First-principles data

cubic BaZrO3 (Pm-3m), +2% biaxial strain in the (111) plane, other dimensions held by DFT-PBE => energy relative to the unstrained cell 12.43 meV/atom, mean in-plane stress, positive in tension 6.538 GPa
CuZr (Pm-3m), +0.5% uniaxial strain along [110] by SevenNet-0 (machine-learned potential) => energy relative to the unstrained cell 0.052 meV/atom, uniaxial stress, positive in tension 0.190 GPa